DFT results

At the transition-state theory on HSE06-D3(BJ)//r²SCAN+rVV10 level, the reaction O-H* + TiI4 → O-TiI3* + HI on model SiOCH: methylated a-SiO2, 2.8 Si-CH3 nm⁻², 1.4 OH nm⁻² (1.45 nm² cell, gas at 10 Pa) (remark: r2SCAN+rVV10 missed its lab check on sticking probabilities; one patch of a glass that a learned potential made; the slab may have a lower form) shows a log10(r_net / s⁻¹) per site at 150 °C, competing reactions neglected of 3.8, a log10(r_net / s⁻¹) per site at 250 °C, competing reactions neglected of 3.1, a log10(r_net / s⁻¹) per site at 350 °C, competing reactions neglected of 2.4 and a log10(r_net / s⁻¹) per site at 450 °C, competing reactions neglected of 2.0.
At the transition-state theory on r²SCAN+rVV10 level, the reaction O-H* + Ru(tmm)(CO)3 → O-Ru(CO)3(tmm·H)* (Ru(tmm)(CO)3 = tricarbonyl(trimethylenemethane)ruthenium) at a full inhibitor layer of acetylacetone (enol) (bound by Hacac + OH* → C5H7O2* + H2O; 3.3 per nm²) on amorphous HfO2 with 6.7 OH per nm² (1.19 nm² cell, gas at 10 Pa) (remark: not checked against measurements; a higher saddle may lie on the way; a surface atom is drawn up, over an unknown barrier; an unconfirmed saddle; one patch of a glass that a learned potential made; the product can fall back, so it assumes a further step that takes 1 s; with estimated vibrations) shows a log10(r_net / s⁻¹) per site at 150 °C, competing reactions neglected of -39.1, a log10(r_net / s⁻¹) per site at 250 °C, competing reactions neglected of -34.4 and a log10(r_net / s⁻¹) per site at 350 °C, competing reactions neglected of -31.2.
According to transition-state theory on r²SCAN+rVV10, the reaction HfCl4 → HfCl3* + Cl* at a full inhibitor layer of pentanenitrile (bound by BuCN → C5H8N* + ½ H2; 2.5 per nm²), less one molecule per cell, on bare ruthenium(0001) (1.57 nm² cell, gas at 10 Pa) (remark: not checked against measurements; other bonds change too; the product can fall back, so it assumes a further step that takes 1 s; with estimated vibrations) has a log10(r_net / s⁻¹) per site at 150 °C, competing reactions neglected of -1.3, a log10(r_net / s⁻¹) per site at 250 °C, competing reactions neglected of -0.9 and a log10(r_net / s⁻¹) per site at 350 °C, competing reactions neglected of -0.7.
At the transition-state theory on rev-vdW-DF2//r²SCAN+rVV10 level, the reaction Ru(dmbd)(CO)3 → Ru(dmbd)(CO)2* + CO* (Ru(dmbd)(CO)3 = tricarbonyl(2,3-dimethylbutadiene)ruthenium) at a full inhibitor layer of acetylacetone (enol) (bound by Hacac → C5H7O2* + ½ H2; 2.7 per nm²), less one molecule per cell, on bare copper(111) (1.48 nm² cell, gas at 10 Pa) (remark: not checked against measurements; from a constrained structure, not a true saddle; the inhibitors move aside, over an unknown barrier; the product can fall back, so it assumes a further step that takes 1 s; with estimated vibrations) shows a log10(r_net / s⁻¹) per site at 150 °C, competing reactions neglected of -7.3, a log10(r_net / s⁻¹) per site at 250 °C, competing reactions neglected of -9.1 and a log10(r_net / s⁻¹) per site at 350 °C, competing reactions neglected of -10.3.
At the transition-state theory on r²SCAN+rVV10 level, the reaction O-H* + Hf(NMe2)4 → O-Hf(NMe2)3* + HNMe2 (Hf(NMe2)4 = tetrakis(dimethylamido)hafnium) at a full inhibitor layer of butylphosphonic acid (bound by BuPO3H2 + OH* → PC4H10O3* + H2O; 5.4 per nm²) on amorphous Al2O3 with 7.2 OH per nm² (1.11 nm² cell, gas at 10 Pa) (remark: not checked against measurements; from a constrained structure, not a true saddle; one patch of a glass that a learned potential made; the final products' energy is unknown; the reference layer relaxed to a lower form; the slab has a lower form; with estimated vibrations) shows a log10(r_net / s⁻¹) per site at 150 °C, competing reactions neglected of -166.2, a log10(r_net / s⁻¹) per site at 250 °C, competing reactions neglected of -135.5 and a log10(r_net / s⁻¹) per site at 350 °C, competing reactions neglected of -114.6.
At the transition-state theory on rev-vdW-DF2//r²SCAN+rVV10 level, the reaction IMe → C5H7N2* + H* (by C-H scission, with the H going to the surface's N; IMe = 1,3-dimethylimidazol-2-ylidene) on pristine TiN(100) (1.16 nm² cell, gas at 10 Pa) (remark: this method missed its lab check on sticking probabilities; the product can fall back, so it assumes a further step that takes 1 s; with estimated vibrations) shows a log10(r_net / s⁻¹) per site at 150 °C, competing reactions neglected of -10.8, a log10(r_net / s⁻¹) per site at 250 °C, competing reactions neglected of -10.0, a log10(r_net / s⁻¹) per site at 350 °C, competing reactions neglected of -10.8 and a log10(r_net / s⁻¹) per site at 450 °C, competing reactions neglected of -11.4.
At the transition-state theory on rev-vdW-DF2//r²SCAN+rVV10 level, the reaction [C6H5O]* + MoO2Cl2 → Cl* + [C6H5O]MoO2Cl at a full inhibitor layer of phenol (bound by phenol → C6H5O* + H*; 1.7 per nm²) on amorphous Si3N4 with surface densities of 4.3 NH2 and 4.3 NH per nm² (1.16 nm² cell, gas at 10 Pa) (remark: not checked against measurements; its edge-sharing tetrahedra may be unusually reactive; one patch of a glass that a learned potential made; the slab has a lower form; with estimated vibrations) shows a log10(r_net / s⁻¹) per site at 250 °C, competing reactions neglected of -7.6, a log10(r_net / s⁻¹) per site at 400 °C, competing reactions neglected of -6.0 and a log10(r_net / s⁻¹) per site at 550 °C, competing reactions neglected of -4.9.
At the transition-state theory on r²SCAN+rVV10 level, the reaction HfCp(NMe2)3 → C11H22HfN3* + H* (by C-H scission; HfCp(NMe2)3 = (cyclopentadienyl)tris(dimethylamido)hafnium) at a full inhibitor layer of 2,2,6,6-tetramethyl-3,5-heptanedione (enol) (bound by Hthd → C11H19O2* + ½ H2; 1.3 per nm²), less one molecule per cell, on bare W(110) (1.48 nm² cell, gas at 10 Pa) (remark: not checked against measurements; with estimated vibrations) shows a log10(r_net / s⁻¹) per site at 150 °C, competing reactions neglected of 4.1, a log10(r_net / s⁻¹) per site at 250 °C, competing reactions neglected of 4.1 and a log10(r_net / s⁻¹) per site at 350 °C, competing reactions neglected of 4.0.
At the transition-state theory on rev-vdW-DF2//r²SCAN+rVV10 level, the reaction Hf(NMe2)4 → C8H23HfN4* + H* (by C-H scission; Hf(NMe2)4 = tetrakis(dimethylamido)hafnium) at a full inhibitor layer of acetylacetone (enol) (bound by Hacac → C5H7O2* + ½ H2; 2.7 per nm²) on bare cobalt(0001) (1.47 nm² cell, gas at 10 Pa) (remark: not checked against measurements; a product has no bond to the surface, and might desorb; assumes that the H is carried off; from a constrained structure, not a true saddle; the inhibitors move aside, over an unknown barrier; with estimated vibrations) shows a log10(r_net / s⁻¹) per site at 150 °C, competing reactions neglected of -19.3, a log10(r_net / s⁻¹) per site at 250 °C, competing reactions neglected of -16.6 and a log10(r_net / s⁻¹) per site at 350 °C, competing reactions neglected of -14.8.